Calculated properties

FeCo₈ (I4/mmm) (under uniaxial strain of -0.8% in the [100] direction) was studied in DFT-r2SCAN, where its computed band-gap energy equals 0.00 eV.